{"formula": "intermetallic Pt5Ni", "case": "(010)-oriented film, ca. 12 Å thick, outermost platinum exchanged for iridium", "xc": "r2SCAN", "work function [eV]": 5.74}